Calculated properties

r2SCAN+rVV10 predicts that tetragonal LaSbSe (space group P4/nmm) has an absorption cross section per unit volume of a small sphere in water from 700 to 1350 nm of 7.1 μm²/μm³.
r²SCAN predicts that rhombohedral PtV3C (space group R-3m) has an absorption cross section per unit volume of a small sphere in water from 400 to 700 nm of 11 μm²/μm³ and an absorption cross section per unit volume of a small sphere in water from 700 to 1350 nm of 3.8 μm²/μm³.